Al8LaSr3 [R3m] was studied in DFT (r2SCAN), where its mean Bader basin volume V_Bader of Sr equals 19.3 Å^3, its mean Bader basin volume V_Bader of La equals 24.7 Å^3 and its mean Bader basin volume V_Bader of Al equals 24.4 Å^3. Cd3Co2La4 [P2/m] was studied in DFT (r2SCAN), where its mean Bader basin volume V_Bader of La equals 25.2 Å^3, its mean Bader basin volume V_Bader of Co equals 20.2 Å^3 and its mean Bader basin volume V_Bader of Cd equals 31.6 Å^3.